Calculated properties

Task: estimate the r2SCAN result for cubic Hf3MgN4 (space group Pm-3m).
Answer: bulk modulus 259 GPa

Task: estimate the HSE06 result for orthorhombic Al3AgAs2S2 (space group Pmc2_1).
Answer: calculated least direct gap 2.44 eV

Task: estimate the PET-MAD, by classical dynamics result for triclinic Zr5Ge4 (space group P1) (temperature: 1200).
Answer: mean linear thermal expansion from 300 K to 1200 K in dynamics under a universal potential 8.8 10⁻⁶/K

Q: What does r2SCAN give for tetragonal Cd5OS4 (space group I-4m2)?
A: The shear modulus is 16 GPa and the Young's modulus is 45 GPa.

Task: estimate the r2SCAN+rVV10 result for orthorhombic Ba4LaB3O9Te (space group C222_1).
Answer: magnetic moment 0.00 μB per atom

Q: What does r2SCAN give for hexagonal Zr2LuAs3 (space group P6_3/mmc)?
A: The formation energy is -1.42 eV per atom.

Task: estimate the HSE06 result for La2MgO4 (space group I4/mmm).
Answer: formation energy -3.18 eV per atom

Q: What does r2SCAN+rVV10 give for monoclinic NbLaO4 (space group P2/c)?
A: The density is 6.00 g/cm³, the energy above competing phases is 5 meV/atom and the cohesive energy is 7.20 eV/atom.
In the lab, NbLaO4 (monoclinic, C2/c) shows a density of 5.906 g/cm³ (powder, X-ray density, XRD unit cell).

Task: estimate the r2SCAN result for Ta3CdP2S2 (space group R-3m).
Answer: formation energy -0.94 eV per atom

Q: What does r2SCAN+rVV10 give for the (10-14) facet of rhombohedral La2O3 (space group R-3c)?
A: The surface energy is 1.10 J/m².

Q: What does r2SCAN give for tetragonal Au2NiFe4 (space group I4/mmm)?
A: The volume is 13.5 Å³ per atom.

Q: What does r2SCAN+rVV10 give for hexagonal Nb3In4O6 (space group P-6m2)?
A: The volume is 14.3 Å³ per atom.

Task: estimate the r2SCAN result for Be7C2N2 (space group P-4m2).
Answer: shear modulus 211 GPa and Young's modulus 474 GPa

Q: What does HSE06 give for monoclinic AlCaSiN3 (space group Cc)?
A: The formation energy is -1.39 eV per atom.

Q: What does LDA give for tetragonal CrMoB2 (space group I4_1md)?
A: The magnetic moment is 0.00 μB per atom.

Task: estimate the r2SCAN result for the (30-31) facet of hexagonal Pd3Ta (space group P6_3/mmc).
Answer: work function 4.83 eV

Task: estimate the r2SCAN result for PdO2 (space group C2/m).
Answer: magnetic moment 0.00 μB per atom

Q: What does r2SCAN give for the (001) surface of Pt2CuAl (space group P4/mmm)?
A: The surface energy is 1.70 J/m².

Task: estimate the r2SCAN result for tetragonal RhBa2O4 (space group I4/mmm).
Answer: formation energy -2.15 eV per atom

Task: estimate the r2SCAN result for orthorhombic Ni5Fe14Ge10 (space group Amm2).
Answer: density 8.26 g/cm³, energy above competing phases 94 meV/atom, cohesive energy 4.44 eV/atom and states at Fermi level 0.47 per eV per atom

Task: estimate the r2SCAN result for Hf15NbGe16 (space group Cm).
Answer: shear modulus 72 GPa and Young's modulus 184 GPa

Q: What does r2SCAN+rVV10 give for orthorhombic MoPo2O7 (space group Pmn2_1)?
A: The shear modulus is 19 GPa and the Young's modulus is 48 GPa.

Q: What does r2SCAN give for hexagonal Al2Pt3La (space group P6/mmm)?
A: The volume is 18.1 Å³ per atom.

Q: What does r2SCAN give for the (113) facet of tetragonal AlZr2Sc (space group P4/mmm)?
A: The surface energy is 1.77 J/m².

Task: estimate the the study of a defect (r2SCAN, against HSE06's band edges) result for N on O's site in PbGe2O5 (space group P21/c).
Answer: defect's formation energy in mid-gap, under the growth that favours it 2.06 eV

Task: estimate the r2SCAN+rVV10 result for orthorhombic Ge3I4Br2 (space group Fdd2).
Answer: bulk modulus 13 GPa

Task: estimate the HSE06 result for tetragonal Mo2TaO6 (space group P4_2/mnm).
Answer: calculated least direct gap 1.17 eV

Q: What does r2SCAN+rVV10 give for tetragonal GaHg2CuTe4 (space group I-42m)?
A: The bulk modulus is 49 GPa.

Q: What does r2SCAN give for β-SO3?
A: The magnetic moment is 0.00 μB per atom.

Q: What does r2SCAN give for Cs5Mo4SbO16 (space group P-1)?
A: The volume is 20.4 Å³ per atom.

Q: What does r2SCAN give for Hf2CrCo3 (space group R-3m)?
A: The mean energy of a set of vacancies is 2.37 eV.

Q: What does r2SCAN0 give for BaMgH3Cl (space group Pnma)?
A: The volume is 18.2 Å³ per atom.